Computed values

Calculations on a Ti-for-Si substitution (Ti_Si) in 4H-SiC (k configuration on the Si sublattice, M(q = 0) = 0 μ_B, M(q = -1) = 1 μ_B) with HSE06 yield a (0/−1) charge transition level above the VBM of 3.00 eV and a (0/−1) charge transition level below the CBM of 0.14 eV. Experiment gives SiC (4H, P63mc) a defect level below the conduction band of 0.12 eV (for Ti, acceptor, hexagonal site) and a defect level below the conduction band of 0.12 eV (for Ti, acceptor).